[PET-OMAD-S (machine-learned potential)] rhombohedral Ga4CuPt2Ba in R-3m: elastic constant C11 = 141.2 GPa, elastic constant C12 = 88.03 GPa, elastic constant C13 = 41.78 GPa, elastic constant C33 = 99.54 GPa, elastic constant C44 = 12.75 GPa
[EAM (force field)] Pd2AuCu3 in P4/mmm: elastic constant C11 = 121.8 GPa, elastic constant C12 = 145.0 GPa, elastic constant C13 = 130.2 GPa, elastic constant C33 = 164.9 GPa, elastic constant C44 = 69.07 GPa
[DFT-r2SCAN] rhombohedral SnPbBi2O6 in R3 (remark: doubtful: the cell is unstable against strain in DFT): elastic constant C11 = 131.8 GPa, elastic constant C12 = 136.5 GPa, elastic constant C13 = 49.87 GPa, elastic constant C33 = 65.72 GPa, elastic constant C44 = 16.39 GPa
[PET-OMAD-S (machine-learned potential)] tetragonal SnCdK2S4 in I-4 (remark: doubtful: the cell is unstable against strain in DFT): elastic constant C11 = 56.50 GPa, elastic constant C12 = 21.32 GPa, elastic constant C13 = 18.21 GPa, elastic constant C33 = 20.33 GPa, elastic constant C44 = 8.71 GPa
[DFT-r2SCAN] Mn2FeNi in I-4m2 (remark: doubtful): elastic constant C11 = -20.22 GPa, elastic constant C12 = 297.5 GPa, elastic constant C13 = 114.9 GPa, elastic constant C33 = 166.8 GPa, elastic constant C44 = 79.85 GPa
[DFT-PBEsol] rhombohedral MoBaF6 in R-3m (remark: doubtful: the cell is unstable against strain in DFT): elastic constant C11 = 77.00 GPa, elastic constant C12 = 56.15 GPa, elastic constant C13 = 33.75 GPa, elastic constant C33 = 96.39 GPa, elastic constant C44 = -11.92 GPa
[SevenNet-0 (machine-learned potential)] rhombohedral VMgN2 in R-3m: elastic constant C11 = 193.2 GPa, elastic constant C12 = 129.9 GPa, elastic constant C13 = 129.6 GPa, elastic constant C33 = 293.9 GPa, elastic constant C44 = -14.75 GPa
[EAM (force field)] tetragonal CuPd2Ta in I4/mmm (remark: doubtful: it relaxed to a cell whose proportions differ from the given one's by over 8%): elastic constant C11 = 237.1 GPa, elastic constant C12 = 244.5 GPa, elastic constant C13 = 161.3 GPa, elastic constant C33 = 233.3 GPa, elastic constant C44 = 58.84 GPa
[SevenNet-0 (machine-learned potential)] tetragonal In6Rh in P4/mmm (remark: doubtful: it relaxed to a cell whose proportions differ from the given one's by over 8%): elastic constant C11 = 66.62 GPa, elastic constant C12 = 48.36 GPa, elastic constant C13 = 43.89 GPa, elastic constant C33 = 57.84 GPa, elastic constant C44 = -5.23 GPa
[MACE-MPA-0 (machine-learned potential)] tetragonal MoZr2Ge2 in P4/mbm: elastic constant C11 = -106.3 GPa, elastic constant C12 = 446.6 GPa, elastic constant C13 = 81.70 GPa, elastic constant C33 = 217.0 GPa, elastic constant C44 = 104.5 GPa
[EAM (force field)] MgPtNiAl in F-43m: elastic constant C11 = 71.96 GPa, elastic constant C12 = 107.7 GPa, elastic constant C44 = 40.68 GPa
[MEAM (force field)] Fe2Al3 in I4/mmm: elastic constant C11 = 99.35 GPa, elastic constant C12 = 127.1 GPa, elastic constant C13 = 105.7 GPa, elastic constant C33 = 135.2 GPa, elastic constant C44 = 61.45 GPa
[SevenNet-0 (machine-learned potential)] InGa4N2As3 in R3m: elastic constant C11 = 68.77 GPa, elastic constant C12 = 73.84 GPa, elastic constant C13 = 45.96 GPa, elastic constant C33 = 117.3 GPa, elastic constant C44 = 22.24 GPa
[DFT-PBEsol] rhombohedral LaBaNO in R3m (remark: doubtful: the cell is unstable against strain in DFT): elastic constant C11 = 140.4 GPa, elastic constant C12 = 89.05 GPa, elastic constant C13 = 61.07 GPa, elastic constant C33 = 157.3 GPa, elastic constant C44 = -4.06 GPa
[SevenNet-0 (machine-learned potential)] tetragonal ZnFeHf4 in P4/mmm: elastic constant C11 = 141.6 GPa, elastic constant C12 = 144.3 GPa, elastic constant C13 = 107.3 GPa, elastic constant C33 = 121.7 GPa, elastic constant C44 = -24.11 GPa
[DFT-r2SCAN] tetragonal SbGaO2Se in P4mm: elastic constant C11 = 177.3 GPa, elastic constant C12 = 114.7 GPa, elastic constant C13 = 61.12 GPa, elastic constant C33 = 145.9 GPa, elastic constant C44 = -208.8 GPa